Simulation summary

With r²SCAN+rVV10, we obtain for Rh2SrBaSi2 (P4mm) a shear modulus of 27.3 GPa, a Young's modulus of 66.2 GPa, a Poisson ratio of 0.21, a density of 5.18 g/cm³, a hydrostatic bulk modulus of 28.3 GPa and a universal anisotropy index of 3.6.
With r²SCAN+U, we obtain for MoNb9O25 (C2) a field gradient Vzz (Mo) of 7.60 ×10²¹ V/m², a field gradient's asymmetry (Mo) of 0.00, a quadrupole coupling size (Mo) of 4.04 MHz and a highest NQR line (Mo) of 1.21 MHz.
Calculations on IrNbHf2 (P4/mmm) with r2SCAN yield an absorption of a small sphere in water (400 to 700 nm) of 17 μm²/μm³ and an absorption of a small sphere in water (700 to 1350 nm) of 3.8 μm²/μm³.
With r²SCAN+rVV10, we obtain for Pa3KCs2S8 (Cm) a states at Fermi level with spin-orbit coupling of 0.36 per eV per atom.
Calculations on Pd2Mg5La (Immm) with r2SCAN yield a width of hyperbolic range of 0.00 eV and a mean interband ε2 from 800 to 2500 nm of 44.
With r²SCAN+U, we obtain for MgNiFeO9P2 (Pnma) a nearest neighbours (P–O) of 1.50 Å, a nearest neighbours (Fe–O) of 1.88 Å, a nearest neighbours (Ni–O) of 1.94 Å and a nearest neighbours (Mg–O) of 2.07 Å.
Calculations on AuCsCl4 (C2/c) with r²SCAN+rVV10 yield an energy of formation of -1.21 eV/atom.
With r2SCAN, we obtain for CaTl2F8 (C2/m) a distance to the next valence band of 0.00 eV.
With r2SCAN, we obtain for Ni2TiSi3 (I4/mmm) a colour CIELAB (L*) of 78, a colour CIELAB (a*) of 1, a colour CIELAB (b*) of 1 and a colour CIELAB (C*) of 1.
With r²SCAN+rVV10, we obtain for Cs2NaBi (Cmcm) a hole mass (along c) of 2.5 m_e, a hole mass (along a) of 2.6 m_e and a hole mass (along b) of 4.3 m_e.
With r2SCAN, we obtain for Sn4Au2Ag (R-3m) an elastic constant (C11) of 96.9 GPa, an elastic constant (C12) of 70.8 GPa, an elastic constant (C13) of 57.0 GPa, an elastic constant (C33) of 109 GPa, an elastic constant (C44) of 17.9 GPa and an elastic constant (C14) of -3.9 GPa.
Calculations on Cu2Au6Ga (P42/mnm) with r2SCAN yield a reflectance (450 nm) of 51 %, a reflectance (550 nm) of 61 %, a reflectance (633 nm) of 81 % and a reflectance (650 nm) of 83 %.